Computed values

1. 4BS (Pb5SO8): GGA-PBEsol (remark: without LO-TO splitting) highest optical phonon frequency at Γ 1062 1/cm
2. LiLuPtGe (F-43m): optB86b-vdW (remark: without LO-TO splitting) highest optical phonon frequency at Γ 341 1/cm